Simulation summary

Calculations on In₂Ag₃Au₃ (#47) with optB88-vdW yield a calculated band gap of 0.00 eV.
Calculations on ZnIr₅W₄ (#123) with r2SCAN+SOC yield a calculated band gap of 0.00 eV.
Calculations on the (010) surface of IrPTe (#29) (18.2 Å thick film) with HSE06 yield a calculated band gap of 1.27 eV.
With HISS, we obtain for the (100) surface of Nb₅Ta₆ (#12) (5.9 Å thick film) a calculated band gap of 0.00 eV.